DFT results

Crystal	Symmetry	System	lab value	Method	Remark	Result
Si(001)-2×1 with all other surface sites capped by H	-	band of the rock of NH2 bonded to Ge (one mode per cell) at the reacting site after the step NH3(g) → NH2* + H* (at the two atoms of one dimer (bare Ge and bare Ge)), simulation cell of 2.4 nm²	-	rev-vdW-DF2	the product may have lower forms	harm. freq. 856 cm^-1
Mg,W-codoped polar orthorhombic Hf0.5Zr0.5O2 (Pca2₁) with 3.12% Mg and 3.12% W on the cation sites	-	no applied stress, one SQS realization with cell contents Hf15Zr15MgWO64	-	r²SCAN+rVV10	-	crystal density 8.209 g/cm3; effective phonon frequency of the polar modes 305 cm^-1
amorphous In-Ga-Zn oxide (In:Ga:Zn = 2:1:1)	-	In atom (bonded to 6 O; 2.79 Å from the defect) at interstitial H (charge +1; as a hydroxyl; nearest metals In at 2.7 Å, In at 2.7 Å, In at 2.8 Å, In at 3.2 Å and Ga at 3.4 Å)	-	LAK on r²SCAN geometries	such values missed their lab check, which had only other elements; a learned potential made the glass	nuclear quadrupole interaction constant C_Q(¹¹⁵In) -125 MHz
Al-substituted rutile TiO2 (16-f.u. supercell, 2 Al_Ti, 1 oxygen vacancy)	-	lowest arrangement found, (100) film at 0% biaxial strain, space group Fmm2, the ideal rutile cell's axes	-	PBEsol on r²SCAN+rVV10 geometries	not checked against measurements; functionals give different space groups	mean Born effective charge Z*_aa of O -2.73 e; average Z*_bb(O) -2.73 e; average c-axis Born charge of oxygen -3.44 e
reaction NH3* → NH2* + H* on Ru(0001) precovered with 1.3 dmpd per nm²	-	1.59 nm² cell, dmpd: 2,4-dimethylpentadienyl	-	optB88-vdW//rev-vdW-DF2	the same calculation in rev-vdW-DF2 missed its lab check on clean surfaces' barriers; the clean surface's cell may differ in width	ΔE_TS relative to the clean surface (gas-phase reference for both) 0.18 eV
gaseous SeI3	-	name: selenium triiodide	-	PBE0-D3(BJ)//ωB97X-D3(BJ)	not checked against measurements; probably a little low, as the bonds to iodine come out too short	VEA 2.97 eV; vertical detachment energy of the anion 3.90 eV
the gas-phase silylation Sn(CH3)4 + SiH4 → Sn(SiH3)(CH3)3 + CH4	-	-	-	transition-state theory with Eckart tunneling on r²SCAN-D4//ωB97X-D3(BJ)	not checked against measurements	log10 rate constant (cm3 molecule-1 s-1, 100 °C, high-P limit) -46.3; log10 rate constant (cm3 molecule-1 s-1, 200 °C, high-P limit) -39.2; log10 rate constant (cm3 molecule-1 s-1, 300 °C, high-P limit) -34.4; log10 rate constant (cm3 molecule-1 s-1, 400 °C, high-P limit) -31.0
Be(11-20) surface	P63/mmc	slab with a stepped cut, 15.8 Å thick, in-plane periodicity 3.57 Å by 7.84 Å	Be (hcp, P63/mmc): work function = 4.98 eV	DFT (r2SCAN)	-	WF 4.18 eV
otherwise clean Ge(001)-2×1, strained by −3.0% in its plane	-	reaction H* + H* → H2(g) (recombinative desorption) at neighbouring atoms of two dimers in one row (Ge-H and Ge-H), 2.41 nm² cell	-	rev-vdW-DF2//r²SCAN+rVV10	not checked against measurements; a state with two lone dangling bonds may have a lower, spin-polarized form; includes a rearrangement after desorption	energy of desorption of the gaseous product -0.16 eV
Hf0.5Zr0.5O2:Sr (Pca2₁, 6.25% cation-site substitution, 3.12% of O sites vacant for charge balance)	-	(001) film, -2% biaxial strain, Hf15Zr15Sr2O62 SQS cell, single domain, axis 1 = long axis, axis 3 ∥ P (fluorite reference)	-	DFT (r2SCAN)	not checked against measurements; functionals disagree widely	piezoelectric stress coefficient e33 -0.79 C/m²
3C-SiC	F-43m	Ge on C's site, neutral	-	HSE06 (partly with r²SCAN force constants) + T-matrix and Boltzmann transport	the same calculation in r2SCAN missed its lab check; may not be converged in the phonon mesh	lattice thermal conductivity κ_L (300 K, 1e17 defects/cm³) 538 W/(m K); lattice component of the thermal conductivity at 300 K with 1 × 10¹⁸ defects per cm³ 512 W/(m K); lattice thermal conductivity at 300 K for a defect concentration of 1 × 10¹⁹ cm⁻³ 407 W/(m K); κ_ph (T = 300 K, N_def = 1 × 10²⁰ cm⁻³) 225 W/(m K)
InGaZnO4 (amorphous, low density, 5.24 g/cm³)	-	O atom (bonded to 2 Ga and 1 Zn at 1.84 to 1.98 Å), quenched sample no. 3, free of defects	-	LAK on r²SCAN geometries	such values missed their lab check; a learned potential made the glass	C_Q (e²qQ/h) of ¹⁷O 4.84 MHz
InSb	F-43m	Al substituting for In at an intrinsic stacking fault (ISF) on (111), charge state 0	-	r²SCAN (VASP)	-	Bader charge of Al at the site nearest the fault plane 1.7 e; closest aluminum–antimony contact at the position nearest the plane of the fault 2.707 Å; distance of the Al atom from its nominal position when occupying the site nearest the fault plane 0.01 Å; net atomic charge of Al from Bader analysis, far from the fault 1.7 e; distance from Al to its nearest Sb neighbor in the bulk-like region far from the fault 2.707 Å; Al off-site displacement (far from the fault plane) 0.00 Å
wurtzite ZnO with Mg on 25% of the cation sites, with the dopants confined to every second basal plane	-	stress-free, Zn36Mg12O48 cell, lowest unconstrained path found for polarization reversal in 48 formula units	-	r²SCAN+rVV10	-	transition-state cell volume normalised by the number of cation sites 23.88 Å3; (c/a)_TS 1.590; calculated energy band gap (at the transition state) 1.75 eV
O–V pair (neutral atoms, isolated)	-	Φ = V/V_C, with V_C the bare-nucleus Coulomb repulsion, lowest electronic state found	-	scalar-relativistic r²SCAN	not checked against measurements; r2SCAN's free V atom has a configuration that isn't the lowest in CCSD(T)	screening function at an interatomic distance of 1.3 Å -0.00174; screening function at an interatomic distance of 1.4 Å -0.00297
zinc blende Al0.75Sc0.25N doped with 12.5% La on the cation sites	-	no applied stress, one SQS realization with cell contents Al30Sc12La6N48	-	r²SCAN+rVV10	not checked against measurements	a 4.627 Å
MoOCl4 on bare TiO2 anatase (101)	-	molecular adsorption, coverage 0.86 nm⁻²	-	r²SCAN+rVV10	partly dissociated, with a bond stretched by over 18%; at best metastable, as a reacted form is lower in r2SCAN+rVV10	Bader net charge on the adsorbed molecule or its fragments -0.18 e; shift in the local vacuum level above the surface upon adsorption 0.52 eV
gas-phase dissociative electron attachment e⁻ + MgCl(OtBu) → MgCl + OtBu⁻	-	-	-	ωB97M-V//ωB97X-D3(BJ)	not checked against measurements	thermodynamic threshold (T = 0 K) 2.38 eV
P_b-type Ge dangling bond (•Ge≡Ge3) near the interface between Ge(001) and nitrided GeO2	-	0.9 Å into the Ge from interface 2, total charge 0, reaction: Ge• + H2 → Ge-H + H	-	HISS	one path at one site in one model; the released atom ends up bonded, not free; not checked against measurements	initial-state energy relative to the isolated neutral dangling bond and gas-phase H2 0.04 eV; transition-state energy, E_TS, with the bare neutral dangling bond and H2 in the gas phase as the energy zero 1.62 eV; ΔE_FS vs. DB⁰ + H2(g) 0.85 eV; E(separated products) − E(separated reactants) 1.53 eV
amorphous oxide with a metal composition of In:Ga:Zn = 2:2:1	-	O atom (bonded to 1 In, 2 Ga and 1 Zn at 1.87 to 2.39 Å), quenched sample no. 6, free of defects	-	DFT (r2SCAN)	such values missed their lab check; a learned potential made the glass	C_Q (e²qQ/h) of ¹⁷O 3.76 MHz; η (EFG) 0.29
zincite (ZnO)	-	Cu on the Zn site (Cu_Zn), ground-state configuration in each charge state	-	hybrid DFT (HSE06)	not checked against measurements	shift of the defect formation energy on -1.5% hydrostatic volume change, q = +1, Fermi level pinned at the valence band maximum 7 meV; shift of the defect formation energy on +1.5% hydrostatic volume change, q = +1, Fermi level pinned at the valence band maximum -9 meV; change in defect formation energy at -2% biaxial strain in the (001) plane for charge state +1, with the Fermi level at the VBM -25 meV; change in defect formation energy at +2% biaxial strain in the (001) plane for charge state +1, with the Fermi level at the VBM -90 meV; E_form(ε = -1%) − E_form(ε = 0), uniaxial σ ∥ [100], q = +1, E_F = E_V, lowest-energy orientation 9 meV; E_form(ε = +1%) − E_form(ε = 0), uniaxial σ ∥ [100], q = +1, E_F = E_V, lowest-energy orientation -21 meV
bare, unpassivated (10-10) AlN	-	surface Al atom (bonded to 3 N, and to Cl of the adsorbate; level with the adsorbate-free surface's top heavy atom; one of 2 alike) beside intact adsorbed AlCl3, adsorbed at a surface density of 1.08 × 10¹⁴ per cm²	-	r²SCAN on r²SCAN+rVV10 geometries	at best metastable, as a reacted form is lower	atoms-in-molecules (AIM) charge on Al in the ground state 2.39 e; Bader charge of Al with the core hole (hole charge included) 2.61 e
amorphous Al2O3 with 7.2 OH per nm²	-	reaction Mo(MeCp)(CO)2(NO) → Mo(MeCp)(CO)(NO)* + CO (Mo(MeCp)(CO)2(NO) = dicarbonyl(methylcyclopentadienyl)(nitrosyl)molybdenum) at a full inhibitor layer of aniline (bound by aniline + OH* → C6H6N* + H2O; 4.5 per nm²), 1.11 nm² cell, gas at 10 Pa	-	transition-state theory on HSE06-D3(BJ)//r²SCAN+rVV10	not checked against measurements; a structure isn't fully relaxed; a surface atom is drawn up, over an unknown barrier; from a constrained structure, not a true saddle; one patch of a glass that a learned potential made; the final products' energy is unknown; the slab has a lower form; with estimated vibrations	log10 of the net rate per site in s⁻¹ at 150 °C, ignoring competing reactions -73.8; log10 of the net rate per site in s⁻¹ at 250 °C, ignoring competing reactions -60.2; log10 of the net rate per site in s⁻¹ at 350 °C, ignoring competing reactions -50.9
a-SiO2 (4.1 OH/nm²)	-	reaction O-H* + RuCp2 → O-Ru(C5H5)* + CpH (RuCp2 = bis(cyclopentadienyl)ruthenium) at a full inhibitor layer of acetic acid (bound by AcOH + OH* → C2H3O2* + H2O; 3.4 per nm²), supercell area of 1.45 nm²	-	r²SCAN+rVV10	not checked against measurements; an unconfirmed saddle; one patch of a glass that a learned potential made; the slab has a lower form	E_TS relative to the separated reactants 2.54 eV; activation barrier from the adsorbed state 3.22 eV; ΔE_TS = E_TS(with inhibitor) − E_TS(without inhibitor), best site on each surface 1.96 eV
N interstitial impurity inside a free-standing trigonal-prismatic (2H) WS2 monolayer	-	-	-	r²SCAN+rVV10	the same atoms are lower as another defect; not checked against measurements	formation energy of the neutral defect relative to gas-phase N2 3.73 eV
cleavage of the Zn–O bond of the Zn(OH)(H2O)2–OIn(OH)2(H2O) cluster by HF in aqueous solution (model of In, Ga, Zn or Sn oxide, e.g. IGZO or ITO)	-	with 3 extra explicit water molecules and 1 M etchant, route where the new group first attaches to the metal	-	PBE0-D3(BJ)/SMD//B3LYP-D4	this method missed its lab check; the change with temperature is unreliable; the metal has fewer neighbors than in many solids, so may react far more easily than its film; the metal may hold too few waters; ωB97M-V's barriers on metals are below measured ones; forms with a further bridge, which can be much lower, were left out	log10 of the Eyring rate constant per bond (s⁻¹) at 80 °C and 1 M etchant 8.2
the reaction CH3N(CH3)CHC(CH2)O* + O* → CH3N(CH2)CHC(CH2)O* + OH* on Cu(111)	-	-	-	RPBE//rev-vdW-DF2	-	barrier height from the separately adsorbed reactants 0.46 eV
hydrogen-covered Si0.5Ge0.5 (001) surface with 2×1 periodicity, apart from the reaction site, with in-plane lattice constrained to silicon (ε = −2.0%)	-	reaction SiHCl3(g) → SiHCl2* + Cl* (dissociative adsorption) at the two atoms of one dimer (bare Ge and bare Ge), surface supercell of 2.36 nm²	-	transition-state theory on HSE06-D3(BJ)//r²SCAN+rVV10 with a ωB97M-V cluster correction	r2SCAN+rVV10 missed its lab check on barriers; one random arrangement of the alloy	log10(k/s⁻¹) from the adsorbed state at 800 °C 8.9; log10(k/s⁻¹) from the adsorbed state at 1000 °C 9.3
one neon atom on suspended defect-free monolayer 1H-MoS2	-	-	-	HSE06-D3(BJ) on r²SCAN+rVV10 geometries	r2SCAN+rVV10 missed its lab check on the few such cases measured; partly strain, at r2SCAN+rVV10's lattice constant	potential energy at the permeation saddle point relative to infinite gas–sheet separation 8.51 eV; activation energy for permeation from the physisorbed state 8.56 eV; energy barrier from the in-pore well to the highest point of the permeation path 0.001 eV
W	Im-3m	C atoms dispersed at random in the lattice interstices, c = 12.0/100 per lattice site	-	DFT-PBEsol	-	rms displacement u_rms of atoms from their lattice sites 0.22 Å; largest principal strain against the perfect crystal at equal volume (in any cell, uncertain by up to 2 points) 1.9 %; average number of tungsten atoms coordinating an interstitial 6
Mo	Im-3m	H migration by the interstitial mechanism	-	DFT (r2SCAN)	this method missed its lab check on activation energies	E_m (3D diffusion, without ZPE) 0.17 eV; E_m (3D diffusion, with ZPE) 0.13 eV
a (111) superlattice of perovskite SrTiO3 and SrSnO3	-	2 and 2 cation planes in turn, stress-free, space group Pc	-	r²SCAN+rVV10	not checked against measurements	largest oxygen shift from the ideal position 0.41 Å